Computed values

compound & symmetry & system & functional & remark & result \\
\hline
amorphous InGaZnO4 of low density (5.53 g/cm³) & - & Zn atom (bonded to 4 O and 1 H; to 4 O without the defect; 1.88 Å from the defect) at interstitial H (charge -1; as H on metal; nearest metals Zn at 1.7 Å, Zn at 1.9 Å, Zn at 2.1 Å, Ga at 2.7 Å and Zn at 2.7 Å) & LAK on r2SCAN geometries & such values missed their lab check; a learned potential made the glass; usually not the lowest form at this charge & C_Q (e²qQ/h) of ⁶⁷Zn -19.7 MHz \\
(3-aminopropyl)triethoxysilane adsorbed on hydroxylated α-Al2O3(0001), with 15.3 bridging OH per nm² & - & molecular adsorbate, areal density 0.73 nm⁻² & r2SCAN+rVV10 & - & energy cost of deforming the surface to its adsorbed geometry 0.10 eV; adsorbate deformation energy 0.14 eV; ΔE$_{int}$ of the deformed adsorbate and slab -1.65 eV; non-local van der Waals contribution to the adsorption energy -0.69 eV \\
F adatom on the Al-terminated (110) surface of Al$_3$Ti & - & - & detailed balance with unit sticking on RPBE//rev-vdW-DF2 & the same calculation in rev-vdW-DF2 missed its lab check on binding energies & log₁₀ of the desorption rate coefficient in s⁻¹ at 200 °C -37.4; log₁₀ of the desorption rate coefficient in s⁻¹ at 300 °C -28.3; log₁₀ of the desorption rate coefficient in s⁻¹ at 400 °C -22.0 \\
hydroxylated m-ZrO$_2$(-111) surface (4.5 bridging OH/nm²) & - & reaction O-[C3H9Si]* + HfCl4 → O-HfCl3* + [C3H9Si]Cl at a full inhibitor layer of (dimethylamino)trimethylsilane (bound by SiMe3(NMe2) + H* → SiC3H9* + C2H7N; 3.0 per nm²), 1.33 nm² periodic slab model & ωB97M-V//r2SCAN+rVV10 & not checked against measurements; the top may be a constrained point on the way into the layer & transition-state energy relative to the separated reactants 0.35 eV \\
solid Ti(C14H24N)(C7H7) (C14H24N has SMILES Cc1c(C(C)(C)C)[n-]c(C(C)(C)C)c1C, C7H7 has SMILES C1=CC=C[CH-]C=C1) & - & molecular crystal, space group P212121, 4 formula units per primitive cell, hypothetical packing copied from the Zr analogue & rev-vdW-DF2 & - & mean distance between bonded titanium and nitrogen atoms 2.188 Å; mean distance between bonded titanium and carbon atoms 2.268 Å; shortest nonbonded H...H distance between molecules 2.17 Å; shortest intermolecular d(C···H) 2.82 Å; shortest nonbonded C...C distance between molecules 3.49 Å \\
F⁻ + IF$_6$⁺ ion-pair channel of gas-phase IF$_7$ under electron impact & - & - & CCSD(T)//ωB97X-D3(BJ) & not checked against measurements & thermodynamic threshold (T = 0 K) 8.52 eV \\
amorphous SiO$_2$ surface at a coverage of 4.1 OH per nm² & - & O atom (bonded to C and Ti; one of 3 alike) of intact adsorbed Ti(OMe)4, adsorbate coverage of 0.69 per nm² & r2SCAN ΔSCF on r2SCAN+rVV10 geometries & not checked against measurements; one small patch, and a learned potential made the glass; the surface is metastable, as it has a lower form & core-level O 1s binding-energy shift (relative to O bonded to C and Ti in gaseous Ti(OMe)4) 0.28 eV; initial-state part of the O 1s shift (relative to O bonded to C and Ti in gaseous Ti(OMe)4) 1.02 eV; final-state (screening) part of the O 1s shift (relative to O bonded to C and Ti in gaseous Ti(OMe)4) -0.74 eV \\
the gas-phase dissociative ionization e⁻ + GaH3(NMe3) → GaH2(NMe3)⁺ + H + 2 e⁻ & - & - & PBE0-D3(BJ)//ωB97X-D3(BJ) & not checked against measurements & thermodynamic threshold (T = 0 K) 8.75 eV \\
gaseous SnMeCl2⁺ & - & singlet, cation of: dichloro(methyl)tin & ωB97X-D3(BJ) & - & Sn-C internuclear distance 2.096 Å; Sn(center)–Cl(ligand) distance 2.231 Å; angle C-Sn-Cl 124 deg; θ(Cl–Sn–Cl) 112 deg \\
Sc4Ru7Ge6 & Im-3m & r2SCAN structure & PBEsol + Boltzmann transport with a constant relaxation time & the same calculation in r2SCAN missed its lab check on Hall coefficients for a constant mean free path; the mean Hall coefficient's sign depends on the scattering that is assumed & 295 K ordinary Hall coeff. (low field, − for electrons, + for holes) -4.22 ×10⁻¹⁰ m³/C \\
the gas-phase ligand exchange MoOCl4 + AlI3 → MoOCl3I + AlClI2 & - & - & ωB97X-D3(BJ) & - & transition-state entropy at 298 K and 1 bar (relative to the separated reactants, singlet path) -179.8 J/(mol K); zero-point contribution to the transition-state enthalpy (relative to the separated reactants, singlet path) 2.3 kJ/mol \\
Ti$_2$N (dititanium nitride) & P4$_2$/mnm & Au diffusing by the vacancy mechanism, replacing titanium, with a titanium-site vacancy as its partner & optB86b-vdW on r2SCAN geometries & the same calculation in r2SCAN missed its lab check & E$_a$ for diffusion at constant c$_v$ 0.80 eV \\
N vacancy near the interface of a Si$_3$N$_4$ layer on the polar faces of Al$_{0.25}$Ga$_{0.75}$N & - & 1.2 Å into the amorphous Si3N4 from interface 1, the metal face, (0001), of Al0.25Ga0.75N against Si3N4, total charge +2, reaction: H in the N vacancy → the vacancy + H on a nearby anion & hybrid DFT (HSE06) & one path at one site in one model; a higher saddle may be missing; more than one step, with one saddle converged; not checked against measurements & activation energy of the forward reaction 2.56 eV \\
incoming N atom adsorbed on Rh(111) with 4.0 NH per nm² already on the surface & - & periodic surface cell of 1.01 square nanometres & RPBE//rev-vdW-DF2 & the same calculation in rev-vdW-DF2 missed its lab check on clean surfaces & formation energy ΔE$_f$ with respect to gaseous NH$_3$ and H$_2$ 0.85 eV; adsorption energy penalty vs. the clean surface (positive = weaker binding) 0.08 eV \\
free-standing (-111) slab of monoclinic (P21/c) Hf$_{0.5}$Zr$_{0.5}$O$_2$ with 5 cation layers & - & clean slab, biaxial strain ε = +3%, Hf planes alternating with Zr planes & r2SCAN+rVV10 & not checked against measurements; the k-mesh can miss a band edge & bulk-referenced electron affinity (average of the two surfaces) 2.71 eV \\
gas-phase dissociative electron attachment e⁻ + Al(allyl)Me2 → AlMe2⁻ + allyl & - & - & PBE0-D3(BJ)//ωB97X-D3(BJ) & not checked against measurements & thermodynamic threshold (T = 0 K) 2.02 eV \\
Al-substituted polar orthorhombic Hf$_{0.5}$Zr$_{0.5}$O$_2$ with Al on 6.25% of cation sites and 1.56% of the O sites vacant to compensate it & - & (001) film, in-plane biaxial strain -1%, a single quasi-random Hf$_{15}$Zr$_{15}$Al$_2$O$_{63}$ configuration & r2SCAN+rVV10 & - & Bader charge of Al (average) 2.60 e; Bader charge of Hf (average) 2.73 e; Bader charge of Zr (average) 2.68 e; Bader charge of O (average) -1.37 e \\
otherwise clean AlAs(110) surface & - & reaction AsH3(g) + CH3* → AsH2* + CH4(g) (exchange with a surface group; the molecule's H atom bonds to the surface group's C atom, and the rest of the molecule stays on the surface) at a surface Al atom, neighbouring As site occupied by H, cell area 1.36 nm² & transition-state theory on rev-vdW-DF2//r2SCAN+rVV10 & not checked against measurements; the barrier may be largely the molecule's release from another site & log₁₀ of the rate of crossing the barrier from the gas, per free site, in s⁻¹, at p = 1 Torr and T = 400 °C -4.8; log₁₀ of the rate of crossing the barrier from the gas, per free site, in s⁻¹, at p = 1 Torr and T = 550 °C -3.6; log₁₀ of the rate of crossing the barrier from the gas, per free site, in s⁻¹, at p = 1 Torr and T = 700 °C -2.7; log10 k (s⁻¹) for barrier crossing from the adsorbed state, 400 °C 0.4; log10 k (s⁻¹) for barrier crossing from the adsorbed state, 550 °C 2.5; log10 k (s⁻¹) for barrier crossing from the adsorbed state, 700 °C 3.9 \\
Si(100)-(2×1), with one F on each dimer atom & - & etch step F2(g) → F (on a further Si and a further Si) + F (on a further Si), with the surface's Si-Si parted (the first reaction of F2 near the Si-Ge back bond of (*Ge)SiF3; once the site has reacted with 2 F2; Ge in place of two of the site's Si neighbours), 1.18 nm² cell & transition-state theory on r2SCAN+rVV10 & this method missed its lab check on barriers; another bond may react more easily; the saddle may be that of another motion & log10 of the rate per vacant site in s⁻¹ for barrier crossing from the gas phase, 1 Torr and 25 °C 4.6; log10 of the rate per vacant site in s⁻¹ for barrier crossing from the gas phase, 1 Torr and 250 °C 4.0; log10 of the rate per vacant site in s⁻¹ for barrier crossing from the gas phase, 1 Torr and 600 °C 3.8; log10 k (k in s⁻¹) at 25 °C, starting from the adsorbed state 11.3; log10 k (k in s⁻¹) at 250 °C, starting from the adsorbed state 11.6 \\
monoclinic hafnia & P2$_1$/c & substitutional In on the Hf site (InHf), spin-polarized, total moment 1 μB at charge state 0 and 0 μB at charge state -1 & hybrid DFT (HSE06) & the same atoms are lower as another defect; such barriers missed their lab check, and real ones can be far lower & E$_b$,n (classical, CC diagram, q = 0 before capture) 1.58 eV \\
beta-Si3N4 & P63/m & Ge on N's site, on the N site with 3 Si neighbours at a mean 1.74 Å, net spin 1 μB at charge -2 and 0 μB at charge -3 & HISS & it has rearranged away from the named sites; one charge is never the lowest (negative U) & generalized coordinate change ΔQ, charge states -2/-3 2.06 amu^½ Å; maximum atomic displacement between charge states -2 and -3 0.19 Å \\
SiCl3I adsorbed on Si-terminated CoSi2(111) & - & - & rev-vdW-DF2 & - & longest Cl-Si bond length in the adsorbate 2.05 Å; r(Si–I) within the adsorbate 2.44 Å \\
graphite(0001) surface & - & one impact of a neutral 14 eV Ar atom, 45° off-normal incidence, aimed along a line 1.90 Å from one top-layer C atom and 1.47 Å from another, substrate temperature 0 K, at the instant of maximum force on the projectile & RPBE on r2SCAN geometries & not checked against measurements; one trajectory, not a mean & potential energy U, with U = 0 for the slab at rest and the projectile infinitely far away 5.51 eV \\
zinc-blende silicon carbide & - & substitutional Ni on the C site (NiC) & DFT (r2SCAN) & this charge state isn't settled & Bader charge of the Ni atom in charge state +2 -0.80 e; Bader charge of the Ni atom in charge state 0 -1.82 e \\